Calculated properties

formula & symmetry & system & method & remark & substitution energy [eV] \\
\hline
tantalum niobium molybdenum carbide (TaNb$_2$MoC$_2$) & P3m1, no. 156 & point defect Zr$_{Ta}$, substituted fraction x = 1/4 & r²SCAN+rVV10 & - & 0.06 \\
antiperovskite Ba3SnO & Pm-3m & Se substituting for O, 1 in 8 & LDA & - & 3.84 \\
β-ZnP$_2$ & - & point defect Hg$_{Zn}$ (site 2 of 2), substituted fraction x = 1/16 & PET-OMat-S (machine-learned potential) & - & 0.98 \\
tin zirconium niobium sulfide (SnZrNb$_2$S$_8$) & P3m1, no. 156 & point defect Cu$_{Sn}$, substituted fraction x = 1/4 & r²SCAN+rVV10+SOC & doubtful: it includes the strain energy of another functional's geometry & 2.16 \\
Zr2BiAs & P63/mmc & Mg substituting for Bi, 1 in 8 & HSE06 & - & 2.38 \\
Al2AsSb & R-3m & Te substituting for Sb, 1 in 13 & HSE06 & doubtful & -0.60 \\
chalcopyrite AgGaS2 & I-42d & Na substituting for Ga, 1 in 10 & r²SCAN-L & doubtful: it includes the strain energy of another functional's geometry & 1.86 \\
TiNb10 & C2/m & Ta substituting for Nb (site 1 of 5), 1 in 30 & HSE06 & doubtful: it includes the strain energy of another functional's geometry & -0.02 \\
tantalum niobium indium selenide (Ta$_2$NbIn$_2$Se$_6$) & C2, no. 5 & point defect Pb$_{Ta}$, substituted fraction x = 1/6 & PET-OMat-S (machine-learned potential) & - & 3.12 \\
Sc2CrPt9 & P4/mmm & Mn substituting for Sc, 1 in 4 & r²SCAN+rVV10 & doubtful: it includes the strain energy of another functional's geometry & 2.44 \\
AuNaI$_4$O$_{12}$ & P1, no. 1 & point defect Mo$_{I}$ (site 2 of 4), substituted fraction x = 1/8 & HSE06 & - & -5.36 \\
ordered Ti$_5$Ge$_{1.5}$Si$_{1.5}$ & P$\bar{6}$2m, no. 189 & point defect Ni$_{Si}$, substituted fraction x = 1/6 & r2SCAN & - & 1.77 \\
hafnium titanium nitride (Hf$_5$TiN$_6$) & P$\bar{6}$m2, no. 187 & point defect Sn$_{Ti}$, substituted fraction x = 1/4 & r²SCAN+SOC & doubtful: it includes the strain energy of another functional's geometry & 6.75 \\
hafnium titanium carbide (Hf$_2$Ti$_3$C$_4$) & C2/m, no. 12 & point defect Si$_{C}$ (next to 1 Hf and 5 Ti), substituted fraction x = 1/12 & LDA & doubtful: it includes the strain energy of another functional's geometry & 2.73 \\
nickel copper germanide (Ni$_5$CuGe$_2$) & Pbam, no. 55 & point defect Bi$_{Ge}$, substituted fraction x = 1/8 & PBEsol & - & 2.27 \\
ordered SrSi$_{0.25}$Ge$_{0.75}$ & Pmm2, no. 25 & point defect Al$_{Ge}$ (site 1 of 3), substituted fraction x = 1/12 & SG4 & doubtful: it includes the strain energy of another functional's geometry & 0.84 \\
ordered Sn$_{0.25}$Ge$_{0.75}$Te & R3m, no. 160 & point defect Hg$_{Ge}$, substituted fraction x = 1/12 & SG4 & doubtful: it includes the strain energy of another functional's geometry & 0.23 \\
W3MoS2Se4Te2 & P3m1 & As substituting for Se (site 3 of 4), 1 in 12 & rev-vdW-DF2 & - & 1.36 \\
InCu$_2$SeS$_2$ & Cc, no. 9 & point defect Te$_{Se}$, substituted fraction x = 1/6 & PBEsol & - & 0.42 \\
CuGe$_3$As$_4$ & Pmn2$_1$, no. 31 & point defect Ga$_{As}$ (site 1 of 3), substituted fraction x = 1/16 & PBEsol & - & -0.24 \\
titanium gallium nitride (Ti$_3$Ga$_2$N) & P4$_1$32, no. 213 & point defect P$_{N}$, substituted fraction x = 1/4 & PBEsol & - & 1.88 \\
Al$_2$ZnO$_4$ spinel & Fd$\bar{3}$m, no. 227 & point defect Pb$_{Zn}$, substituted fraction x = 1/4 & PBEsol & - & 3.67 \\
tetragonal CsO$_2$ & I4/mmm, no. 139 & point defect K$_{Cs}$, substituted fraction x = 1/8 & MACE-MPA-0 (machine-learned potential) & - & 0.10 \\
Ba$_2$OTe & P4/nmm, no. 129 & point defect S$_{O}$, substituted fraction x = 1/8 & SevenNet-0 (machine-learned potential) & - & 2.00 \\